First-principles data

At the r2SCAN meta-GGA level, ordered AuGa₀.₂₅Al₀.₇₅ (space group P4/mmm) shows a density of 11.83 g/cm³, a mean distance to the nearest neighbour of 2.763 Å, a lattice constant a of 4.356 Å, a lattice constant c of 6.944 Å and a mean distance from the Au site to its 8 nearest neighbours of 2.786 Å.
At the HSE06 hybrid DFT level, CsRbLi3Br5 (space group Cm) shows a density of 3.444 g/cm³, a mean distance to the nearest neighbour of 2.741 Å, a lattice constant a of 15.41 Å, a lattice constant b of 4.358 Å, a lattice constant c of 10.14 Å and a β of the conventional cell of 115.3 °.
According to r2SCAN meta-GGA, LuIn₃O₄F₄ (space group P1) has a density of 7.121 g/cm³, a mean distance to the nearest neighbour of 2.152 Å, a lattice constant a of 5.256 Å, a lattice constant b of 5.387 Å, a lattice constant c of 5.482 Å and a mean distance from In to its 7 nearest neighbours of 2.229 Å.
According to r2SCAN meta-GGA, Pd₃PtGe₄ (space group Pm) has a density of 10.30 g/cm³, a mean distance to the nearest neighbour of 2.490 Å, a lattice constant a of 5.756 Å, a lattice constant b of 3.617 Å, a lattice constant c of 6.231 Å and a β of the conventional cell of 90.06 °.
At the r2SCAN meta-GGA level, AgBC₄N₄ (space group P-43m) (-3% uniaxial strain along [001]) shows a density of 1.957 g/cm³, a mean distance to the nearest neighbour of 1.303 Å, a shortest distance from C to its first shell of neighbours of 1.150 Å, a longest distance from C to its first shell of neighbours of 1.150 Å and a mean transverse strain of 1.422 %. In the lab, unstrained AgBC4N4 (cubic, P-43m) shows a density of 1.964 g/cm³ (X-ray density).
At the GGA-PBEsol level, Na₃Ag₂AuF₆ (space group C2/m) shows a density of 5.506 g/cm³, a mean distance to the nearest neighbour of 2.081 Å, a lattice constant a of 5.633 Å, a lattice constant b of 9.748 Å, a lattice constant c of 6.806 Å and a β of the conventional cell of 105.9 °.
According to GGA-PBEsol, DyNi₄Sn (space group Cmmm) has a density of 9.681 g/cm³, a mean distance to the nearest neighbour of 2.507 Å, a lattice constant a of 4.969 Å, a lattice constant b of 8.791 Å, a lattice constant c of 4.052 Å and a mean distance from the Dy site to its 18 nearest neighbours of 3.119 Å.
At the r2SCAN+rVV10 level, Ti4SnS5Se5 (space group P3m1) shows a density of 4.446 g/cm³, a mean distance to the nearest neighbour of 2.504 Å, a lattice constant a of 3.539 Å, a lattice constant c of 29.80 Å and a mean distance from the Sn site to its 6 nearest neighbours of 2.588 Å.